Crystal & Space group & Functional & Optical dielectric constant (real part, 633 nm) & Imaginary part of the relative permittivity at 633 nm \\
\hline
Sc$_{6}$Ge$_{2}$SbSe$_{3}$ & No. 12 & r²SCAN & 5.0 & 14 \\
Ni$_{10}$ZnP$_{3}$ & No. 164 & r²SCAN & -4.1 & 19 \\
VMoRu & No. 129 & r²SCAN & -6.1 & 43 \\
Sc$_{2}$FeNiC & No. 123 & r²SCAN & 3.3 & 15 \\
LaGaC & No. 12 & r²SCAN & 0.88 & 18 \\
Mn2Co2RhPtAl2 & P-4m2 & r²SCAN & 11 & 16 \\
MgAgGa & No. 107 & r²SCAN & -8.4 & 23 \\
BaYZn$_{2}$Ge$_{2}$ & No. 164 & r²SCAN & 2.2 & 18 \\
Ti$_{3}$AsN & No. 63 & r²SCAN & -2.1 & 21 \\
ScZr2Ni3 & P4/mmm & r²SCAN & 0.32 & 12 \\
YNiCu$_{4}$ & No. 187 & r²SCAN & -6.5 & 16 \\
Sc$_{5}$PtAg$_{4}$ & No. 123 & r²SCAN & -2.9 & 6.5 \\